DFT results

r2SCAN+rVV10 shifted to the HSE06 gap run on CsReO2F4 [P-421m] finished: refractive index at 589 nm (across c) = 1.60, refractive index at 589 nm (along c) = 1.61
r²SCAN run on SrMgZnIn₂ [#119] finished: resistivity times mean free path along worst axis = 16.1 ×10⁻¹⁶ Ω m²
r²SCAN run on YCu₂AlSi [#107] finished: field gradient Vzz (Y) = 1.89 ×10²¹ V/m², field gradient's asymmetry (Y) = 0.00, field gradient Vzz (Cu) = 1.65 ×10²¹ V/m², field gradient's asymmetry (Cu) = 0.26, quadrupole coupling size (Cu) = 8.76 MHz, highest NQR line (Cu) = 4.43 MHz
r²SCAN run on ordered Ta₀.₅Nb₁.₅Ga [#65] finished: states at the Fermi level per eV per atom of its element (Ta 5d) = 0.48, states at the Fermi level per eV per atom of its element (Nb 4d) = 0.71, states at the Fermi level per eV per atom of its element (Ga 4s) = 0.016, states at the Fermi level per eV per atom of its element (Ga 4p) = 0.15
r²SCAN run on Hf₃NbRu₄ [#47] finished: states at the Fermi level per eV per atom of its element (Hf 5d) = 0.19, states at the Fermi level per eV per atom of its element (Nb 4d) = 0.90, states at the Fermi level per eV per atom of its element (Ru 4d) = 0.50
r²SCAN run on La₂Mg₂Ni₁₅ [#166] finished: mean Bader charge (La) = 1.43 e, mean Bader charge (Mg) = 1.56 e, mean Bader charge (Ni) = -0.40 e
r²SCAN run on CaRh₅Sb₂ [#71] finished: quadrupole coupling size (Sb) = 165 MHz, highest NQR line (Sb) = 46.1 MHz
r²SCAN run on CuCo₂Se₄ [#12] finished: colour CIELAB (L*) = 79, colour CIELAB (a*) = -3, colour CIELAB (b*) = 7, colour CIELAB (C*) = 8